We ran DFT-r2SCAN on Fe at the coincidence interface between Ru(0001) and β-Si3N4(0001) (most energetically favourable site, 1 impurity atom per 1.58 nm², cell matching 25:3, misorientation 30°, strain on Si3N4 2.6%/2.6%) (remark: an idealized interface, with no sites tried inside the Si3N4) and found that its shortest Fe-Ru distance from the solute is 2.56 angstrom, its shortest Fe-Si distance from the solute is 3.02 angstrom, its shortest Fe-N distance from the solute is 3.04 angstrom, its Bader charge of the Fe solute is 0.58 e, its local magnetic moment of the Fe solute from Hirshfeld analysis is 3.07 Bohr magnetons and its Voronoi polyhedral volume of the Fe solute atom is 15.0 Å³.